Na2HgO2 [I4/mmm], +2.4% shear strain between [100] and [001] by PET-OMat-S (machine-learned potential) (remark: without LO-TO splitting) -> highest Γ-point phonon frequency 611 cm⁻¹
TaSn [P63/mmc] by PBEsol (remark: without LO-TO splitting) -> highest Γ-point phonon frequency 199 cm⁻¹